At the r2SCAN+D3(BJ) level, a neutral Cu vacancy in Ag4CuIn in P4/mmm (24-atom cell, from the pure elements) shows an energy of formation of 0.45 eV.

According to rev-vdW-DF2, the neutral Pt self-interstitial in barium calcium platinum boride Ba2CaPt7B2 in C2/m (36-atom cell, from the pure elements) (remark: doubtful: it includes the strain energy of another functional's geometry) has an energy of formation of 4.17 eV.

At the DFT (PBEsol) level, a Sb dopant on a Ni site in Ni2B (dinickel boride) in I4/mcm (1 in 16) shows a near-Fermi-level density of states (DOS, window half-width ≈ 0.4 eV) of 0.507 states/eV per atom.

At the DFT (r2SCAN) level, the (10-10) surface of intermetallic Co3AuSn2 in P-3m1 (14.9 Å film) shows an average nearest-neighbour interatomic distance of 2.614 angstrom, a geometric slab thickness excluding atomic radii of 14.14 angstrom and a shortest interatomic distance of 2.553 angstrom.

At the DFT (PBEsol) level, MgNi4O8 in R-3m (remark: doubtful: the moment doesn't fit the electron count, so bands are partly filled on this k-mesh) shows a largest local spin magnetic moment μ_spin of 1.436 μ_B.

According to OFR2, a neutral C interstitial in PtAu3 in Pmm2 (32-atom cell, Pt-rich) (remark: doubtful: it includes the strain energy of another functional's geometry) has an energy of formation of 2.26 eV.

At the hybrid DFT (HSE06) level, a neutral Li interstitial in gallium aluminum phosphide Ga5Al2P7 in R3m (42-atom cell) shows a calculated max. energy gap near EF of 1.892 eV and a calculated E_LUMO − E_HOMO of 0.000 eV.

At the HSE12s level, Mg3S2Se in Immm shows a calculated electronic band gap of 3.19 eV.

According to MS2, intermetallic MnFeCo6Ga4 in I4/mmm (remark: doubtful: it includes the strain energy of another functional's geometry) has a formation energy from the elements of -0.32 eV per atom.

At the hybrid DFT (HSE06) level, the (001) surface of intermetallic Rh5CuAl6 in Immm (12.8 Å film) shows a near-Fermi-level density of states (DOS, window half-width ≈ 0.2 eV) of 0.280 states/eV per atom.

At the hybrid DFT (HSE06) level, the (11-20) surface of intermetallic Ir3Ni in P-6m2 (6.7 Å film) shows an E_vac − EF of 4.87 eV.

According to DFT (PBEsol), As substituting for O (next to 1 W) in wolframite-type MgWO4 in P2/c (1 in 16) has a net spin magnetisation per cell of 1 μ_B.

According to PET-OMAD-S (machine-learned potential), shandite-type Pd3Tl2S2 has a bulk modulus K of 64 GPa.

At the DFT (PBEsol) level, the (100) surface of indium gold antimonide InAu2Sb in Pmmn (8.7 Å film) shows an average nearest-neighbour interatomic distance of 2.753 angstrom, a geometric slab thickness excluding atomic radii of 6.612 angstrom and a shortest interatomic distance of 2.698 angstrom.

At the hybrid DFT (HSE06) level, the (10-10) surface of barium nickel silicide BaNi2Si in P63/mmc (13.9 Å film) shows an E_vac − EF of 2.80 eV.

At the DFT (r2SCAN) level, the (11-20) surface of CoPt in R3m (6.7 Å film) shows an average nearest-neighbour interatomic distance of 2.468 angstrom, a geometric slab thickness excluding atomic radii of 5.414 angstrom and a shortest interatomic distance of 2.257 angstrom.